First-principles data

Compound & Case & Method & Remark & Result \\
\hline
bimolecular gas-phase exchange ZrF4 + BH3 → ZrHF3 + BH2F & - & ωB97X-D3(BJ) & - & bond length r(Zr–F) (reactant 1, reacting bond) 1.90 Å; MBO of the reacting Zr–F bond in reactant 1 0.92; atomic charge of Zr in the first reactant from Hirshfeld population analysis 1.06 e; d(B–H) of the reacting bond in the second reactant 1.20 Å; Mayer bond order of the second reactant's reacting boron–hydrogen bond 0.98; Hirshfeld charge on B in the second reactant 0.18 e \\
a free-standing (112) film of 8 cation layers cut from tetragonal (P42/nmc) HfO2 & indexed on a 3.6 × 3.6 × 5.2 Å cell, at +3% biaxial strain, bare & r2SCAN+rVV10 & not checked against measurements; the film left that phase as it relaxed, and what it became depends on the search; the k-mesh can miss a band edge & average ionization potential of the two surfaces 7.11 eV; electron affinity E_vac − EC (avg. of both sides) 2.05 eV; calculated band gap (counting any surface states) 5.07 eV \\
low-density amorphous InGaZnO4 (4.75 g/cm³) & In atom (bonded to 4 O at 1.99 to 2.14 Å), quenched structure 7, no defects & LAK on r2SCAN geometries & such values missed their lab check, which had only other elements; a learned potential made the glass & QCC C_Q for In-115 -345 MHz \\
single gas-phase pair of neutral Ga and Zr atoms & lowest-energy spin-unrestricted solution found & scalar-relativistic r2SCAN & - & expectation value of the S² operator with the atoms 1.3 Å apart 0.76; expectation value of the S² operator with the atoms 1.4 Å apart 0.76; expectation value of the S² operator with the atoms 1.5 Å apart 0.76; expectation value of the S² operator with the atoms 1.6 Å apart 0.76; expectation value of the S² operator with the atoms 1.8 Å apart 0.78; expectation value of the S² operator with the atoms 2 Å apart 8.75 \\